DFT results

When AgIn3As2Te2 (space group P-4m2) is calculated with hybrid DFT (HSE06), the valence band complexity factor Nv*K* from HSE06 is 0.6, the hole mass mh along the lowest-mass direction with the HSE06 hybrid functional is 0.32 m₀, the HSE06 hole effective mass along the heaviest direction is 0.61 m₀, the minimum same-k energy spacing between the topmost valence band and the next near the valence band maximum in HSE06 is 0.12 eV, the assured p-type complexity factor at the HSE06 level is 0.6 and the assured m*_DOS,h (HSE06) is 0.27 m₀.

When cadmium tin diphosphide chalcopyrite is calculated with hybrid DFT (HSE06), the valence band complexity factor Nv*K* from HSE06 is 1.1, the hole mass mh along the lowest-mass direction with the HSE06 hybrid functional is 0.33 m₀, the HSE06 hole effective mass along the heaviest direction is 0.50 m₀, the minimum same-k energy spacing between the topmost valence band and the next near the valence band maximum in HSE06 is 0.07 eV, the assured p-type complexity factor at the HSE06 level is 1.1 and the assured m*_DOS,h (HSE06) is 0.44 m₀.

When Er2 Hf1 S5 (space group Pnma) is calculated with hybrid DFT (HSE06) (remark: without spin-orbit coupling), the valence band complexity factor Nv*K* from HSE06 is 1.0, the hole mass mh along the lowest-mass direction with the HSE06 hybrid functional is 0.58 m₀, the HSE06 hole effective mass along the heaviest direction is 0.89 m₀, the minimum same-k energy spacing between the topmost valence band and the next near the valence band maximum in HSE06 is 0.09 eV, the assured p-type complexity factor at the HSE06 level is 1.0 and the assured m*_DOS,h (HSE06) is 0.71 m₀.

We ran hybrid DFT (HSE06) on Be1 Mg1 Te2 (space group I-42d) and found that its valence band complexity factor Nv*K* from HSE06 is 1.1, its hole mass mh along the lowest-mass direction with the HSE06 hybrid functional is 0.58 m₀, its HSE06 hole effective mass along the heaviest direction is 0.65 m₀, its minimum same-k energy spacing between the topmost valence band and the next near the valence band maximum in HSE06 is 0.01 eV, its assured p-type complexity factor at the HSE06 level is 1.1 and its assured m*_DOS,h (HSE06) is 0.68 m₀.

We ran hybrid DFT (HSE06) on Ba1 In2 Sb4 (space group Pnma) and found that its valence band complexity factor Nv*K* from HSE06 is 0.9, its hole mass mh along the lowest-mass direction with the HSE06 hybrid functional is 0.28 m₀, its HSE06 hole effective mass along the heaviest direction is 0.43 m₀, its minimum same-k energy spacing between the topmost valence band and the next near the valence band maximum in HSE06 is 0.17 eV, its assured p-type complexity factor at the HSE06 level is 0.9 and its assured m*_DOS,h (HSE06) is 0.29 m₀.

We ran hybrid DFT (HSE06) on Al2 As1 Bi1 (space group P-4m2) and found that its valence band complexity factor Nv*K* from HSE06 is 1.0, its hole mass mh along the lowest-mass direction with the HSE06 hybrid functional is 0.11 m₀, its HSE06 hole effective mass along the heaviest direction is 0.46 m₀, its minimum same-k energy spacing between the topmost valence band and the next near the valence band maximum in HSE06 is 0.30 eV, its assured p-type complexity factor at the HSE06 level is 1.0 and its assured m*_DOS,h (HSE06) is 0.15 m₀.

We ran hybrid DFT (HSE06) on Cd2 Se3 Zn1 (space group Imm2) and found that its valence band complexity factor Nv*K* from HSE06 is 1.0, its hole mass mh along the lowest-mass direction with the HSE06 hybrid functional is 0.45 m₀, its HSE06 hole effective mass along the heaviest direction is 1.01 m₀, its minimum same-k energy spacing between the topmost valence band and the next near the valence band maximum in HSE06 is 0.02 eV, its assured p-type complexity factor at the HSE06 level is 1.0 and its assured m*_DOS,h (HSE06) is 0.66 m₀.

When P1 Sb1 Sn1 Zn1 (space group Cc) is calculated with hybrid DFT (HSE06), the valence band complexity factor Nv*K* from HSE06 is 1.5, the hole mass mh along the lowest-mass direction with the HSE06 hybrid functional is 0.10 m₀, the HSE06 hole effective mass along the heaviest direction is 1.10 m₀, the minimum same-k energy spacing between the topmost valence band and the next near the valence band maximum in HSE06 is 0.10 eV, the assured p-type complexity factor at the HSE06 level is 1.5 and the assured m*_DOS,h (HSE06) is 0.29 m₀.

We ran hybrid DFT (HSE06) on Cu2 Mg1 Sn1 Te4 (space group I-42m) and found that its valence band complexity factor Nv*K* from HSE06 is 1.6, its hole mass mh along the lowest-mass direction with the HSE06 hybrid functional is 0.45 m₀, its HSE06 hole effective mass along the heaviest direction is 0.48 m₀, its minimum same-k energy spacing between the topmost valence band and the next near the valence band maximum in HSE06 is 0.01 eV, its assured p-type complexity factor at the HSE06 level is 1.6 and its assured m*_DOS,h (HSE06) is 0.63 m₀.

We ran hybrid DFT (HSE06) on wurtzite boron monophosphide and found that its valence band complexity factor Nv*K* from HSE06 is 1.2, its hole mass mh along the lowest-mass direction with the HSE06 hybrid functional is 0.40 m₀, its HSE06 hole effective mass along the heaviest direction is 0.57 m₀, its minimum same-k energy spacing between the topmost valence band and the next near the valence band maximum in HSE06 is 0.03 eV, its assured p-type complexity factor at the HSE06 level is 1.2 and its assured m*_DOS,h (HSE06) is 0.50 m₀.

We ran hybrid DFT (HSE06) on CdAlAsSe (space group R3m) and found that its valence band complexity factor Nv*K* from HSE06 is 1.0, its hole mass mh along the lowest-mass direction with the HSE06 hybrid functional is 0.35 m₀, its HSE06 hole effective mass along the heaviest direction is 1.44 m₀, its minimum same-k energy spacing between the topmost valence band and the next near the valence band maximum in HSE06 is 0.13 eV, its assured p-type complexity factor at the HSE06 level is 1.0 and its assured m*_DOS,h (HSE06) is 0.46 m₀.

We ran hybrid DFT (HSE06) on calcium diazide (space group Fddd) and found that its valence band complexity factor Nv*K* from HSE06 is 2.3, its hole mass mh along the lowest-mass direction with the HSE06 hybrid functional is 2.00 m₀, its HSE06 hole effective mass along the heaviest direction is 41.9 m₀, its minimum same-k energy spacing between the topmost valence band and the next near the valence band maximum in HSE06 is 0.00 eV, its assured p-type complexity factor at the HSE06 level is 1.6 and its assured m*_DOS,h (HSE06) is 4.61 m₀.

When Ag2 Ba3 S4 (space group C2/m) is calculated with hybrid DFT (HSE06), the valence band complexity factor Nv*K* from HSE06 is 2.7, the hole mass mh along the lowest-mass direction with the HSE06 hybrid functional is 0.54 m₀, the HSE06 hole effective mass along the heaviest direction is 6.94 m₀, the minimum same-k energy spacing between the topmost valence band and the next near the valence band maximum in HSE06 is 0.04 eV, the assured p-type complexity factor at the HSE06 level is 2.7 and the assured m*_DOS,h (HSE06) is 2.30 m₀.

When Ag3 P1 Te4 (space group Pmn21) is calculated with hybrid DFT (HSE06), the valence band complexity factor Nv*K* from HSE06 is 1.0, the hole mass mh along the lowest-mass direction with the HSE06 hybrid functional is 0.17 m₀, the HSE06 hole effective mass along the heaviest direction is 0.86 m₀, the minimum same-k energy spacing between the topmost valence band and the next near the valence band maximum in HSE06 is 0.11 eV, the assured p-type complexity factor at the HSE06 level is 1.0 and the assured m*_DOS,h (HSE06) is 0.33 m₀.

We ran hybrid DFT (HSE06) on Cd4 S1 Te3 (space group Pmm2) and found that its valence band complexity factor Nv*K* from HSE06 is 1.1, its hole mass mh along the lowest-mass direction with the HSE06 hybrid functional is 0.19 m₀, its HSE06 hole effective mass along the heaviest direction is 1.49 m₀, its minimum same-k energy spacing between the topmost valence band and the next near the valence band maximum in HSE06 is 0.11 eV, its assured p-type complexity factor at the HSE06 level is 1.1 and its assured m*_DOS,h (HSE06) is 0.44 m₀.

When CaAl2Si2-type BaCd2As2 is calculated with hybrid DFT (HSE06), the valence band complexity factor Nv*K* from HSE06 is 0.8, the hole mass mh along the lowest-mass direction with the HSE06 hybrid functional is 0.28 m₀, the HSE06 hole effective mass along the heaviest direction is 0.57 m₀, the minimum same-k energy spacing between the topmost valence band and the next near the valence band maximum in HSE06 is 0.08 eV, the assured p-type complexity factor at the HSE06 level is 0.8 and the assured m*_DOS,h (HSE06) is 0.29 m₀.

We ran hybrid DFT (HSE06) on Ag3 Ge1 P7 (space group P21/m) and found that its valence band complexity factor Nv*K* from HSE06 is 2.2, its hole mass mh along the lowest-mass direction with the HSE06 hybrid functional is 0.36 m₀, its HSE06 hole effective mass along the heaviest direction is 1.07 m₀, its minimum same-k energy spacing between the topmost valence band and the next near the valence band maximum in HSE06 is 0.12 eV, its assured p-type complexity factor at the HSE06 level is 2.2 and its assured m*_DOS,h (HSE06) is 1.00 m₀.

We ran hybrid DFT (HSE06) on arsenopyrite-type RuSbS and found that its valence band complexity factor Nv*K* from HSE06 is 2.1, its hole mass mh along the lowest-mass direction with the HSE06 hybrid functional is 0.42 m₀, its HSE06 hole effective mass along the heaviest direction is 1.61 m₀, its minimum same-k energy spacing between the topmost valence band and the next near the valence band maximum in HSE06 is 0.05 eV, its assured p-type complexity factor at the HSE06 level is 2.1 and its assured m*_DOS,h (HSE06) is 1.06 m₀.

When silver orthothiophosphate (space group Pmn21) is calculated with hybrid DFT (HSE06), the valence band complexity factor Nv*K* from HSE06 is 1.2, the hole mass mh along the lowest-mass direction with the HSE06 hybrid functional is 0.56 m₀, the HSE06 hole effective mass along the heaviest direction is 2.77 m₀, the minimum same-k energy spacing between the topmost valence band and the next near the valence band maximum in HSE06 is 0.24 eV, the assured p-type complexity factor at the HSE06 level is 1.2 and the assured m*_DOS,h (HSE06) is 1.11 m₀.

We ran hybrid DFT (HSE06) on Ag3 Te3 Y1 (space group R-3) and found that its valence band complexity factor Nv*K* from HSE06 is 1.0, its hole mass mh along the lowest-mass direction with the HSE06 hybrid functional is 0.22 m₀, its HSE06 hole effective mass along the heaviest direction is 0.70 m₀, its minimum same-k energy spacing between the topmost valence band and the next near the valence band maximum in HSE06 is 0.17 eV, its assured p-type complexity factor at the HSE06 level is 1.0 and its assured m*_DOS,h (HSE06) is 0.29 m₀.

We ran hybrid DFT (HSE06) on Cu2 Ge1 Mg1 Te4 (space group I-42m) and found that its valence band complexity factor Nv*K* from HSE06 is 1.5, its hole mass mh along the lowest-mass direction with the HSE06 hybrid functional is 0.42 m₀, its HSE06 hole effective mass along the heaviest direction is 0.48 m₀, its minimum same-k energy spacing between the topmost valence band and the next near the valence band maximum in HSE06 is 0.01 eV, its assured p-type complexity factor at the HSE06 level is 1.5 and its assured m*_DOS,h (HSE06) is 0.60 m₀.

We ran hybrid DFT (HSE06) on Al1 Cd1 Sb1 Te1 (space group R3m) and found that its valence band complexity factor Nv*K* from HSE06 is 1.0, its hole mass mh along the lowest-mass direction with the HSE06 hybrid functional is 0.26 m₀, its HSE06 hole effective mass along the heaviest direction is 1.00 m₀, its minimum same-k energy spacing between the topmost valence band and the next near the valence band maximum in HSE06 is 0.09 eV, its assured p-type complexity factor at the HSE06 level is 1.0 and its assured m*_DOS,h (HSE06) is 0.35 m₀.

We ran hybrid DFT (HSE06) on Cd2 Cl1 P3 (space group C2/c) and found that its valence band complexity factor Nv*K* from HSE06 is 1.9, its hole mass mh along the lowest-mass direction with the HSE06 hybrid functional is 0.39 m₀, its HSE06 hole effective mass along the heaviest direction is 0.72 m₀, its minimum same-k energy spacing between the topmost valence band and the next near the valence band maximum in HSE06 is 0.52 eV, its assured p-type complexity factor at the HSE06 level is 1.9 and its assured m*_DOS,h (HSE06) is 0.86 m₀.

When Ag1 As1 S2 (space group R-3) is calculated with hybrid DFT (HSE06), the valence band complexity factor Nv*K* from HSE06 is 4.6, the hole mass mh along the lowest-mass direction with the HSE06 hybrid functional is 1.84 m₀, the HSE06 hole effective mass along the heaviest direction is 1.97 m₀, the minimum same-k energy spacing between the topmost valence band and the next near the valence band maximum in HSE06 is 0.01 eV, the assured p-type complexity factor at the HSE06 level is 4.6 and the assured m*_DOS,h (HSE06) is 5.35 m₀.